Relaxed structures from a DFT study of an ordered monolayer of the sulfonic acid C8H18O3S (R-SO3H → RSO3* + H*, R = octyl, H* on a surface anion) on bare hexagonal La2O3(0001)

They can include metastable forms, forms that only their symmetry keeps from distorting, and reference structures, such as a clean host or a free molecule. Many lattices were held, and may come from another functional. Learned potentials proposed many of the starting structures, and made any amorphous part.

A slab (16 C, 36 H, 20 La, 36 O and 2 S atoms), relaxed in rev-vdW-DF2 with the first 25 atoms held:
110
Lattice="-9.8216 3.4023 0 0 -6.8046 0 0 0 42" pbc="T T F"
O -1.966 -5.671 1
O -7.859 -2.269 1
O -3.93 -2.269 1
O -0.001 -2.269 1
O -5.894 1.134 1
La -3.93 -4.537 1.603
La -0.001 -4.537 1.603
La -5.894 -1.135 1.603
La -1.965 -1.135 1.603
La -7.858 2.267 1.603
O -5.895 -3.402 3.106
O -1.966 -3.402 3.106
O -7.859 0 3.106
O -3.931 0 3.106
O -0.002 0 3.106
La -1.969 -5.674 4.585
La -7.862 -2.271 4.585
La -3.933 -2.271 4.585
La -0.005 -2.271 4.585
La -5.898 1.131 4.585
O -3.933 -4.539 5.241
O -0.004 -4.539 5.241
O -5.897 -1.137 5.241
O -1.968 -1.137 5.241
O -7.861 2.265 5.241
O -7.888 -2.305 7.001
O -3.913 -2.309 6.995
O -2.033 -5.659 7.071
O -9.76 1.159 7.097
O -5.888 1.164 7.18
La -0.021 -4.545 7.689
La -5.893 -1.178 7.698
La -1.982 -1.14 7.696
La -7.817 2.312 7.747
La -3.947 -4.495 7.778
O -5.884 -2.966 9.161
O -1.675 -3.331 9.301
O -8.113 -0.478 9.364
O -3.725 -0.48 9.367
O -0.346 0.07 9.385
O -4.013 -4.718 10.298
O -7.739 2.109 10.256
La -9.801 1.106 10.593
La -2.019 -5.738 10.744
La -7.811 -2.351 10.737
La -4.047 -2.36 10.748
La -5.921 0.95 11.035
O -5.947 -1.251 11.537
O -1.98 -1.193 11.73
O -0.016 -4.498 11.752
O -9.011 2.934 12.622
H -0.114 -4.336 12.713
H -1.849 -1.343 12.688
O -5.182 -3.906 12.803
O -2.729 -3.834 12.814
O -3.894 0.847 13.166
O -7.511 1.084 13.214
S -3.935 -4.496 13.367
S -8.621 1.947 13.671
O -9.782 1.181 14.131
H -7.17 -3.276 14.594
H -9.624 -2.439 14.621
H -4.757 -2.152 14.586
C -8.028 -3.829 15.016
C -3.982 -4.106 15.108
H -3.06 -2.147 15.101
C -4.05 -2.589 15.315
H -4.877 -4.622 15.494
C -9.138 -2.896 15.501
H -3.086 -4.563 15.56
H -7.664 2.297 15.807
H -7.887 -1.171 15.88
H -0.442 -3.835 15.97
H -0.093 -0.089 16.013
H -5.342 -0.324 16.123
C -8.642 -1.777 16.419
C -4.506 -2.222 16.728
H -3.694 -0.214 16.758
H -5.473 -2.718 16.937
C -9.792 -0.874 16.867
C -4.671 -0.713 16.915
H -8.131 -2.206 17.304
H -1.181 -1.846 17.271
H -8.569 0.852 17.305
H -0.742 -4.889 17.373
H -3.79 -2.615 17.475
H -6.075 1.564 17.711
C -9.361 0.256 17.8
C -0.693 -2.222 18.192
C -5.229 -0.342 18.289
H -4.431 -5.133 18.36
H -6.205 -0.844 18.432
C -5.405 1.161 18.498
H -9.333 2.96 18.508
H -1.966 0.24 18.566
H -1.465 -2.809 18.73
H -8.899 -0.167 18.714
C -0.265 -1.036 19.057
H -4.562 -0.742 19.077
H -6.836 -3.36 19.315
C -1.436 -0.138 19.457
C -5.974 1.519 19.871
H -1.102 -6.071 20.043
H -5.191 -3.251 19.979
H -6.945 1.007 20.002
H -9.577 1.994 19.965
C -6.153 -3.782 20.072
H -2.169 -0.692 20.066
H -5.307 1.116 20.654
H -6.571 -3.55 21.064
